polar orthorhombic (Pca21) HfO$_{2}$ with Y on 6.25% of the cation sites and compensating vacancies on 1.56% of the O sites, clamped to the polar phase's (001) plane at +2% biaxial strain, in its own lowest orientation, one quasi-random Hf30Y2O63 cell by r²SCAN+rVV10 => effective CN of Y 6.3, average bond length of Y 2.268 Å, effective CN of Hf 6.6, average bond length of Hf 2.136 Å, effective CN of O 3.3, average bond length of O 2.141 Å
tetragonal P42/nmc phase of HfO$_{2}$ in which yttrium replaces 12.5% of the cations, filling consecutive cation planes normal to the polar phase's b axis one at a time, and 3.12% of the oxygen atoms are removed for charge balance, stress-free, Hf28Y4O62 cell by r²SCAN+rVV10 (remark: the tetragonal cell is distorted, and is tetragonal only on average) => effective CN of Y 7.4, average bond length of Y 2.296 Å, effective CN of Hf 6.7, average bond length of Hf 2.138 Å, effective CN of O 3.5, average bond length of O 2.154 Å